Calculations on ScSb3Se6 (R-3m) (R3m order with 0% unlike pairs) with rev-vdW-DF2 yield an atomic volume of 26.4 Å^3/atom.